Q: What does r2SCAN give for rhombohedral Mg₆WSO₁₂ (R-3, No. 148)?
A: The atomic volume is 10 Å³ per atom.

Q: What does r2SCAN give for rhombohedral GaAl₃O₆ (R-3, No. 148) (R-3 chemical order, 50% hetero-pairs) (remark: doubtful: it includes the strain energy of another functional's geometry)?
A: The energy difference ΔE with respect to the R3 ordered configuration is 3.285 meV/atom.